Computed values

monoclinic Bi4AsTe4Cl in C2/m, monoclinic, two-dimensional structure, 1-layer-thick film / PBE+D3 (remark: doubtful: it includes the strain energy of another functional's geometry) / ΔEf: -0.19 eV atom⁻¹
monoclinic SnGeSb4Te4S4 in Cm, monoclinic / rev-vdW-DF2 / ΔEf: -0.23 eV atom⁻¹
Mg3Ru2 in P4132 / DFT-LDA (remark: doubtful: it includes the strain energy of another functional's geometry) / ΔEf: -0.09 eV atom⁻¹
rhombohedral GaInC3N6 in R3c, rhombohedral / r²SCAN (remark: doubtful: it includes the strain energy of another functional's geometry) / ΔEf: -0.08 eV atom⁻¹
beta-gallium oxide in C2/m, monoclinic / r²SCAN / ΔEf: -2.11 eV atom⁻¹ [experimental value: formation enthalpy = -1089.1 kJ/mol (monoclinic, 298 K)]
tetragonal TaZrC2 in P4/mmm, tetragonal / GGA-PBEsol (remark: doubtful: it includes the strain energy of another functional's geometry) / ΔEf: -0.80 eV atom⁻¹
MgSn3O4 in Amm2 / DFT-LDA / ΔEf: -1.86 eV atom⁻¹
Ni3Pd5Ag2Cu2In4 in Cm / AM05 (remark: doubtful: it includes the strain energy of another functional's geometry) / ΔEf: -0.23 eV atom⁻¹